Simulation summary

r²SCAN gives a (120)-oriented surface of MgGeAs2 (space group Pna2_1) a specific surface energy of 0.59 J m⁻².
r²SCAN gives the (120) surface of Tl2ZnTe2 (space group Ibam) (remark: perhaps lowered by a distortion) a specific surface energy of 0.17 J m⁻².
r²SCAN predicts that a (001)-oriented surface of PbPdTi (space group Fmm2) (remark: may be polar) has a specific surface energy of 1.29 J m⁻².
r²SCAN predicts that a (121)-oriented surface of Ni2MnGe3 (space group Pnma) has a specific surface energy of 1.30 J m⁻².
r2SCAN+rVV10 predicts that a (10-11)-oriented surface of GaInPtCa2As3 (space group P-6m2) has a specific surface energy of 0.99 J m⁻².
r2SCAN+rVV10 predicts that a (111)-oriented surface of NbZrMnK5O5F6 (space group P-42_1m) has a specific surface energy of 0.82 J m⁻².
r²SCAN gives a (11-20)-oriented surface of ordered ZnGa1.25Al0.75O4 (space group R-3m) a specific surface energy of 1.80 J m⁻².
r²SCAN gives a (102)-oriented surface of Mg5SiSb (space group P4/mmm) (remark: perhaps lowered by a distortion) a specific surface energy of 0.33 J m⁻².
r²SCAN gives a (110)-oriented surface of NiNb2 (space group I4/mcm) (non-spin-polarized) a specific surface energy of 2.58 J m⁻².
r²SCAN gives a (001)-oriented surface of stannite ZnAg2SiSe4 (remark: may be polar) a specific surface energy of 1.02 J m⁻².
r²SCAN gives a (112)-oriented surface of MgB2C2 (space group Cmce) a specific surface energy of 1.87 J m⁻².
r2SCAN+rVV10 predicts that a (130)-oriented surface of ZnCd2BeAs8 (space group C222) (remark: may be polar) has a specific surface energy of 0.74 J m⁻².
r2SCAN+rVV10 gives a (210)-oriented surface of PdO2 (space group Pa-3) a specific surface energy of 1.85 J m⁻².
r²SCAN predicts that a (10-10)-oriented surface of GaBeAsTe (space group P3m1) has a specific surface energy of 0.53 J m⁻².
r2SCAN+rVV10 predicts that a (010)-oriented surface of Ga4Zn9Te11 (space group Pm) has a specific surface energy of 0.45 J m⁻².
r²SCAN predicts that the (10-1) surface of Zn3Si2O7 (space group P21) has a specific surface energy of 0.90 J m⁻².